Simulation summary

Si(100)-(2×1):H (one H per dimer atom), reaction Si-H* + SiMe3(NHSiMe3) → Si-SiMe3* + SiMe3(NH2) (ligand exchange on a hydrogen-ended surface), cell area 1.18 nm² by rev-vdW-DF2//r2SCAN+rVV10 (remark: not checked against measurements) → activation barrier (from the adsorbed state) 1.46 eV, transition-state energy (relative to the separated reactants) 0.94 eV, reverse barrier (from the adsorbed products) 1.16 eV, overall barrier (largest rise from any state to a later one, desorption included) 1.46 eV
α-cristobalite SiO2(101) with 4.9 single silanols per nm², reaction O-Zr(NMe2)3* + NH3 → O-Zr(NH2)(NMe2)2* + HNMe2 (co-reactant's ligand exchange; following O-H* + Zr(NMe2)4 → O-Zr(NMe2)3* + HNMe2; the grafted Zr is bonded to one O and one OH of the surface), 1.63 nm² cell by HSE06-D3(BJ)//r2SCAN+rVV10 (remark: r2SCAN+rVV10 missed its lab check on barriers; a barrierless path may exist; a lower path may exist) → activation barrier (from the adsorbed state) 1.15 eV, transition-state energy (relative to the separated reactants) 0.51 eV